DFT results

At the DFT (PBEsol) level, the (201) surface of Sc4Sb3S (Cmmm) shows a vacuum work function of 4.0 eV.

According to r²SCAN+rVV10, SrHfSiO5 (C2/c) has a G of 49 GPa and a Young's modulus of 130 GPa.

At the r²SCAN0 level, Sr3GeO5 (I4/mcm) shows an enthalpy of formation of -2.8 eV/atom.

According to hybrid DFT (HSE06), Pr2TiO5 (Pnma) (remark: 4f levels left out) has a calculated lowest direct bandgap of 5.28 eV.

At the phonons alone in r²SCAN, at 300 K level, TiV5C6 (C2/m) shows a r2SCAN electron mean free path at 300 K of 2.1 nm.

According to Boltzmann equation in r²SCAN, LuAuO2 (R-3m) has a wave-like tunneling fraction of the lattice thermal conductivity at 300 K from the Boltzmann transport equation with r2SCAN of 1.39 %, an anisotropy factor κ_lat(max)/κ_lat(min) at T = 300 K from the BTE with the r2SCAN meta-GGA of 1.25, a smallest principal value of the lattice thermal conductivity tensor at 300 K from the Boltzmann transport equation with r²SCAN of 7.08 W m-1 K-1, an average frequency-normalised phonon linewidth at 300 K (Boltzmann transport, r2SCAN) of 2.75 % and an orientationally averaged κ_lat at 300 K from r2SCAN of 8.3 W m-1 K-1.

At the DFT (r2SCAN) level, MnCo2Al4 (R-3m) shows a magnetic moment of 0.0 μ_B/atom.

According to BSE on r²SCAN, monoclinic Lu4Al2O9 (element: O, site: O4) has a BSE core-exciton binding energy of the first O K-edge peak of -0.2 eV and an O K-edge linear dichroism of 2.47 Mb.

At the hybrid DFT (HSE06) level, Y4Si2O7S3 (I41/amd) shows a calculated Eg of 3.5 eV. Experiment gives it a band gap of 3.6 eV (approximate).

According to DFT (r2SCAN), Y3NiGa10 (Pmmm) has a G of 55 GPa and a Young's modulus of 137 GPa.

At the DFT (r2SCAN) level, the (10-11) facet of palmierite-type Sr3V2O8 shows a surface energy of 0.7 J/m2.

According to DFT (r2SCAN), ZnScGaO4 (R3m) has a cell volume per atom of 11 Å³/atom.

According to DFT (r2SCAN), SrNb4O6 (P4/mmm) has a ratio of the second-largest to the largest principal plasma energy of 1, a solar absorptance αs (flat surface) of 55 %, a daylight transmittance at a film thickness of 10 nm of 40 %, a plasmonic quality factor −ε1/ε2 at 633 nm of 0.00, a R at 633 nm of 43 % and a reflectance difference between polarizations at 633 nm of 17 points.

At the G0W0 with spin-orbit coupling level, Sr3Sn2O7 (Cmc21) shows a calculated Eg of 4.7 eV.

At the DFT (r2SCAN) level, the (010) facet of jeppeite (K2Ti6O13) (C2/m) shows a surface energy of 0.8 J/m2.

At the DFT (r2SCAN) level, Cu2Ge (Pnma) shows a G of 24 GPa and a Young's modulus of 68 GPa.